Computed values

Crystal & System & Method & Remark & Result \\
\hline
gaseous Zr(NMe2) & name: (dimethylamido)zirconium & CCSD(T)//ωB97X-D3(BJ) & not checked against measurements; not a one-electron transition, so may not be a spectrum's first strong band & anion vertical electron detachment energy (VEDE) 0.48 eV \\
gaseous InMe(NH3) & name: ammine(methyl)indium & B2GP-PLYP-D3(BJ)//ωB97X-D3(BJ) & not checked against measurements; the ion is at best metastable & vertical detachment energy of the anion (weakly bound fragments) 0.21 eV \\
gaseous BMe(AsH3) & name: (arsine)(methyl)boron & CCSD(T)//ωB97X-D3(BJ) & not checked against measurements; spin-contaminated; the ion is at best metastable & anion vertical electron detachment energy (VEDE) 0.63 eV \\
gaseous ZnEt2(SMe2) & name: (dimethyl sulfide)diethylzinc & r²SCAN-D4//ωB97X-D3(BJ) & not checked against measurements; more diffuse functions might bind the anion more; the ion is at best metastable & vertical detachment energy of the anion (weakly bound fragments) 0.31 eV \\
gaseous TaI3 & name: tantalum triiodide & r²SCAN-D4//ωB97X-D3(BJ) & not checked against measurements; probably a little low, as the bonds to iodine come out too short & anion vertical electron detachment energy (VEDE) 1.99 eV \\
gaseous Ti(OiPr) & name: isopropoxotitanium & ωB97M-V//ωB97X-D3(BJ) & not checked against measurements & anion vertical electron detachment energy (VEDE) 0.84 eV \\
gaseous RuOBr & name: bromooxoruthenium & r²SCAN-D4//ωB97X-D3(BJ) & not checked against measurements; an electronic state is unsure & anion vertical electron detachment energy (VEDE) 2.89 eV \\
gaseous Cu(NMe2)2 & name: bis(dimethylamido)copper & r²SCAN-D4//ωB97X-D3(BJ) & not checked against measurements & anion vertical electron detachment energy (VEDE) 1.66 eV \\
gaseous CH2I2 & name: diiodomethane & ωB97M-V//ωB97X-D3(BJ) & not checked against measurements; spin-contaminated; not a one-electron transition, so may not be a spectrum's first strong band & vertical detachment energy of the anion (weakly bound fragments) 3.22 eV \\
gaseous GaMe2I & name: iododimethylgallium & PBE0-D3(BJ)//ωB97X-D3(BJ) & not checked against measurements; probably a little low, as the bonds to iodine come out too short & anion vertical electron detachment energy (VEDE) 1.63 eV \\
gaseous FeO(OH)2 & name: dihydroxooxoiron & B2GP-PLYP-D3(BJ)//ωB97X-D3(BJ) & not checked against measurements & anion vertical electron detachment energy (VEDE) 3.73 eV \\
gaseous RhHCl2 & name: dichlorohydridorhodium & ωB97M-V//ωB97X-D3(BJ) & not checked against measurements & anion vertical electron detachment energy (VEDE) 3.73 eV \\
gaseous Ta(NtBu)(NEt2) & name: (tert-butylimido)(diethylamido)tantalum & ωB97M-V//ωB97X-D3(BJ) & not checked against measurements; spin-contaminated & anion vertical electron detachment energy (VEDE) 1.00 eV \\
gaseous Cu(dmap)2 & name: bis(1-dimethylamino-2-propoxo)copper & ωB97M-V//ωB97X-D3(BJ) & not checked against measurements; the double hybrid and the other functionals disagree & E(neutral) − E(anion) at the rearranged anion geometry 2.85 eV \\
gaseous ZrCp & name: (cyclopentadienyl)zirconium & ωB97M-V//ωB97X-D3(BJ) & not checked against measurements; spin-contaminated & anion vertical electron detachment energy (VEDE) 0.63 eV \\
gaseous ZrCl(NMe2) & name: chloro(dimethylamido)zirconium & B2GP-PLYP-D3(BJ)//ωB97X-D3(BJ) & not checked against measurements & anion vertical electron detachment energy (VEDE) 0.86 eV \\